Simulation summary

| compound | symmetry | case | theory | remark | result |
|---|---|---|---|---|---|
| Sc3CoIn3Ge2 | P31m | Pb substituting for Ge, 1 in 6 | hybrid DFT (HSE06) | - | substitution energy E_sub 1.21 eV |
| Y2TeSe | P4mm | (110) surface, 8.7 Å film | WC | - | WF 2.70 eV |
| Hg2MgSSe2 | Cmc2_1 | indium substitutional on mercury, substitution level 1/12 | DFT (LDA) | - | calculated HOMO-LUMO gap 0.000 eV |
| B13C2 | R-3m | N substituting for B (next to 5 B and 1 C), 1 in 52 | HSE12s | - | density of electronic states g(E) within roughly 0.4 eV on either side of the Fermi level 0.136 states/eV per atom |
| LaNi3Zn2 | - | (110) slab, ~12 Å thick, indexed on the ordered crystal's axes | DFT (r2SCAN) | - | density of electronic states g(E) within roughly 0.2 eV on either side of the Fermi level 0.632 states/eV per atom |
| H6Na2Pd | Fm-3m | (111)-oriented surface, 4.2 Å slab | hybrid DFT (HSE06) | - | surface formation energy 0.17 J/m2 |
| CuNi4Zr | F-43m | neutral zirconium-on-copper antisite, 24-site supercell, all Δμ = 0 relative to the elemental phases | DFT (r2SCAN) | - | E_f -0.42 eV |
| Be2La2O5 | C2/c | Br substituting for O (site 3 of 4), 1 in 20 | r²SCAN+D3(BJ) | - | M_tot per cell 1 μB; max. atomic spin moment ms 0.172 μB |
| Mg2Cd2HgS5 | Cm | - | HISS | - | conduction-band effective mass 0.23 mₑ |
| OZnZr3 | Cmcm | (110)-oriented surface, 12.9 Å slab | DFT (PBEsol) | - | WF 3.53 eV |
| L12 Pt3Ti | Pm-3m | - | r²SCAN+SOC | - | density of electronic states g(E) within roughly 0.4 eV on either side of the Fermi level 0.660 states/eV per atom |
| In2ScZn | - | (001) slab, approximately 7 Å in thickness, {0001}-oriented in the parent hexagonal frame, mercury in place of the outermost indium | hybrid DFT (HSE06) | - | density of electronic states g(E) within roughly 0.2 eV on either side of the Fermi level 0.436 states/eV per atom |
| CdMgP4Si2 | I-4 | - | hybrid DFT (HSE06) | - | calculated largest Eg near the Fermi energy 2.130 eV; calculated HOMO-LUMO gap 2.130 eV |
| Pb4S4SeSn | Imm2 | - | PET-OMat-S (machine-learned potential) | - | volume 27.3 Å³ per atom |
| Mg4NiZn | Fmmm | gold substitutional on zinc, substitution level 1/4 | HISS | - | density of electronic states g(E) within roughly 0.4 eV on either side of the Fermi level 0.310 states/eV per atom |
| SnGe | Cm | neutral Ge vacancy (next to 1 Ge and 3 Sn), 36-atom cell, Sn-rich | r²SCAN+SOC | doubtful: it includes the strain energy of another functional's geometry | E_f 2.00 eV |
| NiAs-type AlP | P6_3/mmc | (11-20)-oriented surface, 5.4 Å slab | hybrid DFT (HSE06) | - | density of electronic states g(E) within roughly 0.4 eV on either side of the Fermi level 0.253 states/eV per atom |
| AgCuIn2Se4 | I-42m | (100)-oriented surface, 5.9 Å slab | DFT (r2SCAN) | - | ⟨dNN⟩ 2.421 Å; film thickness measured between the outermost atomic centers 6.552 Å; closest atom–atom distance 2.348 Å |
| L12 GeNi3 | - | bismuth substitutional on germanium, substitution level 1/8 | DFT (r2SCAN) | - | density of electronic states g(E) within roughly 0.4 eV on either side of the Fermi level 0.619 states/eV per atom |
| Cd2Se3TeZn2 | R3m | (11-20)-oriented surface, 4.2 Å slab | hybrid DFT (HSE06) | - | ionization potential 6.23 eV |
| Hf3Pt2Sc | - | (110) slab, film thickness ~8 Å, plane indexed on the ordered lattice, Ti replacing the outermost Sc atoms | DFT (PBEsol) | - | WF 3.69 eV |
| ZrTi2Sn2Se10 | - | neutral Ti vacancy in a sheet, 30-atom cell | HSEsol | doubtful: the run may have ended in a false, metastable or unconverged electronic or spin state | WF 6.17 eV |
| Cu3PtZn | C2/m | (100)-oriented surface, 8.2 Å slab | DFT (r2SCAN) | - | density of electronic states g(E) within roughly 0.2 eV on either side of the Fermi level 0.341 states/eV per atom |
| Mn5NiS8 | I-4m2 | Co substituting for Mn (6-fold site), 1 in 10 | hybrid DFT (HSE06) | doubtful: it relaxed to a cell whose proportions differ from the given one's by over 8% | density of electronic states g(E) within roughly 0.4 eV on either side of the Fermi level 0.063 states/eV per atom; near-EF spin polarization 84.31 %; M_tot per cell 14 μB; max. atomic spin moment ms 4.372 μB |
| Ba2OPSbZn2 | P1 | - | DFT (PBEsol) | doubtful: it relaxed to a cell whose proportions differ from the given one's by over 8% | volume 23.0 Å³ per atom |
| Ag6Al | C2/m | (001)-oriented surface, 6.3 Å slab | hybrid DFT (HSE06) | - | density of electronic states g(E) within roughly 0.2 eV on either side of the Fermi level 0.254 states/eV per atom |
| Al7P2As5 | Cm | neutral As vacancy (site 3 of 5), 42-atom cell | DFT (LDA) | doubtful: the moment doesn't fit the electron count, so bands are partly filled on this k-mesh | M_tot per cell 0.500 μB; max. atomic spin moment ms 0.109 μB |
| AlMo | Fd-3m | (001)-oriented surface, 6.2 Å slab | hybrid DFT (HSE06) | - | WF 3.92 eV |
| As2C2HfTa3 | P3m1 | (11-20)-oriented surface, 5.0 Å slab | DFT (r2SCAN) | - | density of electronic states g(E) within roughly 0.2 eV on either side of the Fermi level 0.485 states/eV per atom |
| BeCl6GeK2 | R3 | - | hybrid DFT (HSE06) | doubtful: it relaxed to a cell whose proportions differ from the given one's by over 8% | calculated band gap Eg 5.38 eV |
| Cu3Pd2Y2 | C2/m | (100)-oriented surface, 4.4 Å slab | DFT (LDA) | - | density of electronic states g(E) within roughly 0.2 eV on either side of the Fermi level 0.451 states/eV per atom |
| 2H-S2Sn | P-3m1 | vanadium substitutional on tin, substitution level 1/9 | r²SCAN+rVV10 | - | max. atomic spin moment ms 1.185 μB |